DFT results

Crystal	Theory	Remark	Segregation energy from its most stable site in bulk Ag (negative if bound) [eV]
C grain boundary diffusion along the Σ9 (221)[11̄0] symmetric tilt boundary in fcc Ag	r2SCAN	this method missed its lab check	-0.31